Computed values

| Formula | Symmetry | System | Theory | Remark | Result |
|---|---|---|---|---|---|
| gaseous SbCl2(NMe2) | - | name: dichloro(dimethylamido)antimony | G0W0@ωB97X-D3(BJ)//ωB97X-D3(BJ) | not checked against measurements | BE of occupied level 14 (levels counted from the highest, degeneracies grouped) 23.4 eV; BE of occupied level 15 (levels counted from the highest, degeneracies grouped) 24.4 eV; BE of occupied level 16 (levels counted from the highest, degeneracies grouped) 25.1 eV; BE of occupied level 17 (levels counted from the highest, degeneracies grouped) 28.1 eV |
| 4H-SiC(0001) surface with 1 ML OH (one per outermost Si atom) | - | ordered monolayer of the aminosilane C11H19NSi (O-H* + R-SiMe2(NMe2) → O-SiMe2R* + HNMe2, R = benzyl), 3.05 molecules per nm², 2 per cell | r²SCAN+rVV10 on rev-vdW-DF2 geometries | not checked against measurements; on the hexagonally stacked one of this polytype's two terraces | SAM formation energy per molecule vs the unfunctionalized surface and gas-phase precursor (negative if exothermic) -0.60 eV |
| MgO (magnesium oxide) | - | B-N pair (BMg–NO), charge -2, C4v symmetry | r2SCAN | - | bond length r(B–N) in the defect centre 1.331 Å; net integrated spin magnetization 0 μB |
| Ni$_{3}$Al (trinickel aluminide) | Pm$\bar{3}$m | random distribution of Al on the Ni sublattice, 2.9 per 100 lattice sites, or 4% of the Ni sites, begun with parallel moments | LDA on PBEsol geometries | any ferromagnetism of this host is weak, and may not be real | N(E$_{F}$) 1.0 states/(eV atom) |